Calculated properties

Calculations on Y5P4S (I4/m, #87) with r2SCAN meta-GGA yield a states at the Fermi level of 0.18 per eV per atom.

Calculations on InAu4Sc5 (P4/mmm, #123) with r2SCAN meta-GGA yield a states at the Fermi level of 0.63 per eV per atom.

Calculations on TiSe (P-6m2, #187) with r2SCAN meta-GGA yield a states at the Fermi level of 0.17 per eV per atom.

With r²SCAN+rVV10, we obtain for TaTiSe4 (P2/m, #10) a states at the Fermi level of 0.37 per eV per atom.